DFT results

In-Ga-Zn oxide (amorphous, 3:2:1 metal atomic ratio), Ga atom (bonded to 4 O; to 5 O without the defect; 2.31 Å from the defect) at an O vacancy holding one H (charge -1; as H on metal; the missing O was bonded to 2 In and 2 Ga; nearest metals Ga at 1.6 Å, Ga at 1.7 Å, In at 2.5 Å, In at 2.9 Å and In at 3.5 Å)
functional: r2SCAN
remark: such values missed their lab check; a learned potential made the glass; metals trap two of the electrons, and in HSE06 such forms are almost never as stable as charge +1; includes a lasting rearrangement of the glass
C_Q(⁷¹Ga): 22.7 MHz
η (EFG): 0.18

amorphous GaZnO_x (Ga/Zn = 2/1), Ga atom (bonded to 5 O; 3.56 Å from the defect) at an O vacancy (charge +2; the missing O was bonded to 2 Ga and 2 Zn; nearest metals Ga at 2.1 Å, Zn at 2.2 Å, Ga at 2.4 Å, Ga at 3.5 Å and Zn at 3.5 Å)
functional: HSE06 on r²SCAN geometries
remark: such values missed their lab check; a learned potential made the glass; includes a lasting rearrangement of the glass
C_Q(⁷¹Ga): -5.2 MHz

In-Ga-Zn oxide (amorphous, 1:4:1 metal atomic ratio), Ga atom (neighbours O at 1.85, 1.86, 1.89 and 1.93 Å; nearest metal Ga at 2.87 Å; 2.38 Å from the defect) at interstitial H (charge +1; as a hydroxyl; nearest metals Ga at 2.4 Å, Ga at 2.6 Å, In at 2.6 Å, Zn at 2.8 Å and In at 3.3 Å)
functional: r2SCAN
remark: such values missed their lab check; a learned potential made the glass; includes a lasting rearrangement of the glass; the sign means little, as η is near 1
C_Q(⁷¹Ga): 17.7 MHz
η (EFG): 0.86

amorphous In-Ga oxide (In:Ga = 1:2), Ga atom (bonded to 6 O; 3.73 Å from the defect) at an O vacancy holding one H (charge +1; as H on metal; the missing O was bonded to 2 In and 1 Ga; nearest metals Ga at 1.9 Å, In at 2.7 Å, Ga at 3.0 Å, Ga at 3.2 Å and In at 3.2 Å)
functional: LAK on r²SCAN geometries
remark: such values missed their lab check; a learned potential made the glass
C_Q(⁷¹Ga): 15.5 MHz

amorphous GaZnO_x (Ga/Zn = 5/1), Ga atom (bonded to 4 O at 1.81 to 1.87 Å), defect-free, melt-quenched sample 4
functional: r²SCAN with semicore states
remark: such values missed their lab check; a learned potential made the glass
C_Q(⁷¹Ga): 14.2 MHz

amorphous InGaO_x (In/Ga = 2/1), Ga atom (bonded to 4 O; 3.44 Å from the defect) at an O vacancy with one H 2.6 Å away (charge -1; as H on metal; the missing O was bonded to 2 In and 1 Ga; the metals nearest to the vacant site are In at 1.4 Å, In at 1.9 Å, Ga at 2.2 Å, In at 3.4 Å and In at 3.4 Å)
functional: LAK on r²SCAN geometries
remark: such values missed their lab check; a learned potential made the glass; metals trap two of the electrons, and in HSE06 such forms are almost never as stable as charge +1
C_Q(⁷¹Ga): -14.0 MHz

In-Ga-Zn oxide (amorphous, 2:3:1 metal atomic ratio), Ga atom (bonded to 5 O; 3.44 Å from the defect) at an O vacancy with one H 2.0 Å away (charge -1; as H on metal; the missing O was bonded to 1 In and 2 Ga; the metals nearest to the vacant site are In at 1.5 Å, Ga at 2.0 Å, Ga at 2.6 Å, Zn at 3.3 Å and Ga at 3.4 Å)
functional: LAK on r²SCAN geometries
remark: such values missed their lab check; a learned potential made the glass; it may ionize in a larger cell; metals trap two of the electrons, and in HSE06 such forms are almost never as stable as charge +1
C_Q(⁷¹Ga): -21.3 MHz

amorphous InGaO_x (In/Ga = 1/5), Ga atom (bonded to 4 O; 3.20 Å from the defect) at interstitial H (charge -1; as a hydroxyl; nearest metals Ga at 2.6 Å, Ga at 2.6 Å, Ga at 2.7 Å, Ga at 2.8 Å and Ga at 3.0 Å)
functional: r2SCAN
remark: such values missed their lab check; a learned potential made the glass; metals trap two of the electrons, and in HSE06 such forms are almost never as stable as charge +1; includes a lasting rearrangement of the glass
C_Q(⁷¹Ga): -16.3 MHz
η (EFG): 0.34

amorphous InGaO_x (In/Ga = 1/1), Ga atom (bonded to 4 O; 1.94 Å from the defect) at an O vacancy (charge +2; the missing O was bonded to 1 In and 2 Ga; nearest metals Ga at 1.9 Å, Ga at 2.1 Å, In at 2.4 Å, In at 3.4 Å and In at 3.6 Å)
functional: HSE06 on r²SCAN geometries
remark: such values missed their lab check; a learned potential made the glass
C_Q(⁷¹Ga): 16.6 MHz

amorphous InGaZnO4, Ga atom (bonded to 5 O; 3.28 Å from the defect) at an O vacancy with one H 3.5 Å away (charge -1; as H on metal; the missing O was bonded to 3 In and 1 Zn; the metals nearest to the vacant site are Zn at 1.5 Å, Zn at 1.7 Å, Zn at 1.8 Å, Zn at 2.4 Å and Zn at 3.2 Å)
functional: LAK on r²SCAN geometries
remark: such values missed their lab check; a learned potential made the glass; metals trap two of the electrons, and in HSE06 such forms are almost never as stable as charge +1; includes a lasting rearrangement of the glass
C_Q(⁷¹Ga): -19.3 MHz

In-Ga-Zn oxide (amorphous, 1:3:6 metal atomic ratio), Ga atom (bonded to 4 O; 3.45 Å from the defect) at an O vacancy holding one H (charge -1; as H on metal; the missing O was bonded to 2 Ga and 2 Zn; nearest metals Zn at 1.8 Å, Zn at 2.2 Å, Ga at 2.7 Å, Ga at 3.1 Å and Ga at 3.4 Å)
functional: LAK on r²SCAN geometries
remark: such values missed their lab check; a learned potential made the glass; it may ionize in a larger cell; metals trap two of the electrons, and in HSE06 such forms are almost never as stable as charge +1
C_Q(⁷¹Ga): 18.5 MHz

In-Ga-Zn oxide (amorphous, 1:3:2 metal atomic ratio), Ga atom (bonded to 4 O; 3.24 Å from the defect) at an O vacancy with one H 2.1 Å away (charge -1; as H on metal; the missing O was bonded to 1 In, 1 Ga and 1 Zn; the metals nearest to the vacant site are Zn at 1.5 Å, Ga at 1.6 Å, In at 2.4 Å, Ga at 3.1 Å and Zn at 3.3 Å)
functional: LAK on r²SCAN geometries
remark: such values missed their lab check; a learned potential made the glass; the structure isn't a minimum in HSE06; metals trap two of the electrons, and in HSE06 such forms are almost never as stable as charge +1
C_Q(⁷¹Ga): -19.8 MHz

amorphous Ga2O3, Ga atom (bonded to 4 O; 3.63 Å from the defect) at an O vacancy holding one H (charge -1; as H on metal; the missing O was bonded to 3 Ga; nearest metals Ga at 1.5 Å, Ga at 1.8 Å, Ga at 2.2 Å, Ga at 3.3 Å and Ga at 3.4 Å)
functional: LAK on r²SCAN geometries
remark: such values missed their lab check; a learned potential made the glass; metals trap two of the electrons
C_Q(⁷¹Ga): -16.7 MHz

In-Ga-Zn oxide (amorphous, 1:2:1 metal atomic ratio), Ga atom (bonded to 4 O and 1 H; to 4 O without the defect; 1.86 Å from the defect) at interstitial H (charge -1; as H on metal; nearest metals Zn at 1.6 Å, Ga at 1.9 Å, Ga at 3.0 Å, Ga at 3.1 Å and Ga at 3.2 Å)
functional: LAK on r²SCAN geometries
remark: such values missed their lab check; a learned potential made the glass; usually not the lowest form at this charge
C_Q(⁷¹Ga): 17.2 MHz

In-Ga-Zn oxide (amorphous, 5:1:6 metal atomic ratio), Ga atom (bonded to 4 O; 3.93 Å from the defect) at an O vacancy (charge +2; the missing O was bonded to 1 In and 3 Zn; nearest metals Zn at 2.2 Å, In at 2.3 Å, Zn at 2.3 Å, Zn at 2.9 Å and Zn at 3.7 Å)
functional: HSE06 on r²SCAN geometries
remark: such values missed their lab check; a learned potential made the glass; includes a lasting rearrangement of the glass
C_Q(⁷¹Ga): -17.4 MHz

amorphous In-Ga-Zn oxide (In:Ga:Zn = 2:1:2), Ga atom (bonded to 5 O; 3.38 Å from the defect) at an O vacancy holding two H (charge +2; as one H on metal and a hydroxyl; the missing O was bonded to 2 In and 1 Zn; nearest metals In at 1.8 Å, Zn at 2.5 Å, Zn at 2.7 Å, In at 2.8 Å and Zn at 3.2 Å)
functional: LAK on r²SCAN geometries
remark: such values missed their lab check; a learned potential made the glass; the structure isn't a minimum in HSE06; includes a lasting rearrangement of the glass
C_Q(⁷¹Ga): 18.5 MHz

In-Ga-Zn oxide (amorphous, 2:1:3 metal atomic ratio), Ga atom (bonded to 4 O; 3.15 Å from the defect) at interstitial H (charge -1; as a hydroxyl; nearest metals Zn at 2.5 Å, Ga at 2.7 Å, Zn at 2.7 Å, In at 2.9 Å and In at 2.9 Å)
functional: LAK on r²SCAN geometries
remark: such values missed their lab check; a learned potential made the glass; it may ionize in a larger cell; metals trap two of the electrons, and in HSE06 such forms are almost never as stable as charge +1; includes a lasting rearrangement of the glass
C_Q(⁷¹Ga): -14.4 MHz

amorphous Ga-Zn oxide (Ga:Zn = 1:1), Ga atom (bonded to 4 O; to 5 O without the defect; 2.01 Å from the defect) at an O vacancy (charge +2; the missing O was bonded to 2 Ga and 1 Zn; nearest metals Ga at 2.0 Å, Ga at 2.4 Å, Zn at 2.7 Å, Ga at 3.5 Å and Ga at 3.7 Å)
functional: LAK on r²SCAN geometries
remark: such values missed their lab check; a learned potential made the glass
C_Q(⁷¹Ga): -39.4 MHz

In-Ga-Zn oxide (amorphous, 1:1:2 metal atomic ratio), Ga atom (bonded to 4 O; 3.04 Å from the defect) at an O vacancy holding one H (charge -1; as H on metal; the missing O was bonded to 1 Ga and 2 Zn; nearest metals Zn at 1.6 Å, Ga at 1.7 Å, Zn at 2.1 Å, Zn at 3.2 Å and Ga at 3.3 Å)
functional: HSE06 on r²SCAN geometries
remark: such values missed their lab check; a learned potential made the glass; it may ionize in a larger cell; metals trap two of the electrons, and in HSE06 such forms are almost never as stable as charge +1
C_Q(⁷¹Ga): -16.8 MHz